Calculated properties

DFT-r2SCAN run on orthorhombic GaInCu2Te4 [Fmm2] finished: unit-cell parameter a = 8.683 angstrom, b-axis lattice constant = 8.689 angstrom, cell length c = 12.21 angstrom, ρ_calc = 5.928 g/cm3, mean NN distance = 2.618 angstrom
BLYP run on Ca2MgHg4Ga3 [P-4m2] (remark: doubtful: it includes the strain energy of another functional's geometry) finished: formation energy per atom = -0.1 eV per atom
r2SCAN+rVV10 run on hexagonal WTi5 [P6/mmm] (remark: doubtful: it includes the strain energy of another functional's geometry) finished: formation energy per atom = 0.1 eV per atom
DFT-PBEsol run on CoCu5Pd3 [Imm2], at 20 GPa finished: unit-cell parameter a = 3.406 angstrom, b-axis lattice constant = 7.809 angstrom, cell length c = 7.715 angstrom, ρ_calc = 11.26 g/cm3, mean NN distance = 2.473 angstrom, d_min(Pd–first shell) = 2.501 angstrom